Simulation summary

crystal  theory  remark  ΔE of reaction with adsorbates at infinite separation [eV]
step in which adsorbed CH3NC(CH3)O and adsorbed O react to give adsorbed CH3C(O)NCH2 and adsorbed OH on Ru(10-15)  optB88-vdW//rev-vdW-DF2  not checked against measurements  0.42